{"formula": "breaking of the silicon-silicon bond in SiHF₂-SiH₃ (a molecular model of silicon) by the HF₂⁻ ion in water", "case": "3 extra explicit H2O, [etchant] = 1 M, associative pathway", "xc": "r2SCAN-D4/SMD//B3LYP-D4", "remark": "this method missed its lab check; the change with temperature is unreliable", "log10 of the per-bond transition state theory rate in s⁻¹ at 80 °C in 1 M etchant": 4.3}
{"formula": "Mo((CH3)3CN) adsorbed on Mo/N-terminated β-Mo2N(001)", "xc": "r2SCAN+rVV10//rev-vdW-DF2", "remark": "the same calculation in rev-vdW-DF2 missed its lab check; the program warned about an electronic state", "formation energy ΔEf with respect to solid molybdenum and gaseous CH₄, NH₃ and H₂ [eV]": 3.46}
{"formula": "P in place of one Co atom 0.7 Å below the Si-terminated CoSi2(111) surface", "xc": "rev-vdW-DF2", "P height above the topmost atoms of the clean surface [Å]": -0.17, "deviation of the phosphorus atom from the regular lattice position [Å]": 0.52, "shortest P–Si distance [Å]": 2.40, "Bader charge on P [e]": -1.14, "maximum relaxation distance of any host atom [Å]": 0.26}
{"formula": "Pt(111) with 8.4 F/nm² on the terrace", "case": "etch step *PtF5 + *F → PtF6(g) (the Pt is an adatom, and takes F from the terrace), cell area 1.07 nm²", "xc": "r2SCAN+rVV10", "remark": "not checked against measurements; the open-shell product is less sure", "product desorption energy from the most stable adsorption geometry found [eV]": 3.17}
{"formula": "one tin atom incorporated on the rhodium sublattice of RhAl at 4.3 Å below the Al/Rh-terminated (110) face", "xc": "r2SCAN+rVV10 on rescaled rev-vdW-DF2 geometries", "remark": "the same calculation in rev-vdW-DF2 missed its lab check on pure metals", "E_sub (Sn replacing Rh, solid α-Sn and solid Rh references) [eV]": 4.74}
{"formula": "the gas-phase dissociation SnH2Et⁻ → SnH2 + C2H5⁻", "xc": "ωB97M-V//ωB97X-D3(BJ)", "remark": "not checked against measurements", "dissociation energy D_0 [eV]": 3.53}
{"formula": "gaseous c-Si6H12", "case": "name: cyclohexasilane", "xc": "ωB97X-D3(BJ)", "ZPVE [eV]": 2.864}
{"formula": "orthorhombic (Pca2_1) Hf₀.₅Zr₀.₅O₂(001) ferroelectric capacitor with Mo(110) electrodes at zero bias", "case": "monodomain film of 8 cation planes, chemically ordered, abrupt contacts, mismatch taken up by straining the bcc Mo, cubic fluorite as the zero of P, top interface decorated with 1/2 extra F per cation in the topmost plane", "xc": "r2SCAN+rVV10", "remark": "not checked against measurements", "interface-averaged electron Schottky barrier in the up-polarized state minus that in the down-polarized state [eV]": 0.25, "up-polarity energy with respect to down polarity [J/m2]": -0.14, "VTE at which both polarities are equally favorable in energy (first-order estimate) [V]": 0.12}
{"formula": "a-Si₃N₄ with 4.3 NH₂/nm² and 4.3 NH/nm²", "case": "reaction [C5H7O2]* + Hf(NEtMe)4 → NEtMe* + [C5H7O2]Hf(NEtMe)3 (Hf(NEtMe)4 = tetrakis(ethylmethylamido)hafnium) at a full inhibitor layer of acetylacetone (enol) (bound by Hacac + NH2* → C5H7O2* + NH3; 3.4 per nm²), less one molecule per cell,, 10 Pa gas pressure, 1.16 nm² cell", "xc": "transition-state theory on ωB97M-V//r2SCAN+rVV10", "remark": "not checked against measurements; crowded by its periodic images; from a constrained structure, not a true saddle; its edge-sharing tetrahedra may be unusually reactive; one patch of a glass that a learned potential made; the slab has a lower form; with estimated vibrations", "log10(k/s⁻¹) from the adsorbed state at 250 °C": -24.1}
{"formula": "HNMe2 adsorbed on bare GaN(10-10)", "case": "coverage 1.01 per nm², intact", "xc": "RPBE-D3//r2SCAN+rVV10", "remark": "not checked against measurements", "Ead (negative values indicate attraction to the surface) [eV]": -1.76}
{"formula": "the reaction BHF2* → BHF* + F* on W(110)", "xc": "r2SCAN+rVV10//rev-vdW-DF2", "remark": "not checked against measurements", "energy of reaction with all species adsorbed separately [eV]": -0.31}
{"formula": "[Cu(S₂O₃)(H₂O)₃] in aqueous solution", "case": "square pyramidal, doublet, ligand bound by 1 S and 1 sulfuryl O; ligand, in any protonation state: thiosulfate", "xc": "ωB97M-V/SMD//B3LYP-D4 with no outer waters", "E(HOMO) [eV]": -9.052, "energy of the lowest unoccupied molecular orbital (which may be diffuse) [eV]": -1.122, "gas-to-solution transfer energy (continuum solvent model) [kJ mol⁻¹]": -231.1, "electric dipole moment (μ) [D]": 21.37}
{"formula": "α-cristobalite SiO2(101) with 2.4 OSiMe3 and 2.4 OH per nm²", "case": "etch step (*O)Si(CH3)3 + HI(g) → (*O)SiI(CH3)2 + CH4(g) (HI replacing CH3), 1.63 nm² cell", "xc": "ωB97M-V//r2SCAN+rVV10 with a CCSD(T) cluster correction", "remark": "r2SCAN+rVV10 missed its lab check on barriers", "reaction barrier with respect to the adsorbed reactant [eV]": 1.52, "relative energy of the transition state, with the separated reactants as zero [eV]": 1.34, "reverse activation energy from the adsorbed products [eV]": 2.56, "maximum energy climb along the path through desorption, from any state to a later one [eV]": 1.52}
{"formula": "oxidative addition [Ir(Me-amd)(CO)₂] + HCl → [IrH(Me-amd)Cl(CO)₂] in the gas phase", "case": "Me-amd: N,N'-dimethylacetamidinate", "xc": "ωB97X-D3(BJ)", "remark": "the path may end in a higher isomer of the product", "ΔrS(298 K, 1 bar) [J/(mol K)]": -168.1, "zero-point energy correction to the reaction enthalpy [kJ mol⁻¹]": 12.3}
{"formula": "amorphous gallium zinc oxide with an atomic Ga:Zn ratio of 1:5", "case": "O atom (neighbours Zn at 1.91 Å (which has 4 O), Zn at 1.96 Å (4 O), Zn at 2.01 Å (4 O), Zn at 2.02 Å (4 O); 3.06 Å from the defect) at an O vacancy (charge +1; the missing O was bonded to 4 Zn; nearest metals Zn at 2.0 Å, Zn at 2.0 Å, Zn at 2.1 Å, Zn at 2.2 Å and Zn at 2.8 Å)", "xc": "LAK on r2SCAN geometries", "remark": "not checked against measurements; a learned potential made the glass; it may ionize in a larger cell; this form is never the stable one in HSE06", "¹⁷O isotropic hyperfine coupling constant [MHz]": -51.8, "¹⁷O HFC tensor principal value of least magnitude [MHz]": -45.2, "principal value of A(¹⁷O) with the second-largest magnitude [MHz]": -45.5, "principal value of A(¹⁷O) with the largest magnitude [MHz]": -64.8}
{"formula": "a-InGaZnO₄ obtained at a quenching rate of 3 K ps⁻¹", "case": "O atom (neighbours Ga at 1.84 Å (which has 4 O), Ga at 1.85 Å (5 O), Zn at 2.04 Å (4 O)), pristine structure from quench run 4, 1 eV line broadening, absolute energy scale set by the measured peak of ZnO", "xc": "r2SCAN with a full core hole", "remark": "such values missed their lab check; a learned potential made the glass", "onset energy of the oxygen K-edge NEXAFS spectrum at the 0.25 Mb level [eV]": 532.99, "O K-edge XAS centroid (528–548 eV) [eV]": 538.35, "photon energy of the 1st of 2 absorption maxima at the oxygen K edge [eV]": 535.3, "O K-edge NEXAFS peak energy (2nd peak out of 2) [eV]": 537.2}